Computed values

At the r2SCAN level, FeRu3Al2 in P4/mmm shows a compression modulus of 227 GPa.
According to DD-RSH-CAM with spin-orbit coupling, MgSe in P-43m has a calculated band gap Eg of 4.65 eV. As measured, MgSe (zinc blende, F-43m) has a band gap of 4.05 eV (300 K).